compound  symmetry  theory  remark  result
intermetallic RuPd8  #139  DFT-r2SCAN  doubtful: two programs disagree under PBEsol  magnetic moment 0.66 μB per atom
LaTi7O12  Im-3  DFT-r2SCAN  -  density of states within about 0.4 eV of the Fermi level 0.505 states/eV per atom; spin polarisation near the Fermi level 82.02 %; largest spin moment on one atom 1.194 μB